DFT results

Compound & Space group & Functional & m$_{e}$* [mₑ] \\
\hline
GaUI$_{6}$ & C2/m, #12 & r2SCAN+rVV10 & 1.90 \\